DFT results

Within r2SCAN, SrPtH4 (space group P4/mmm) is found to have a volume per atom of 12.9 Å³/atom.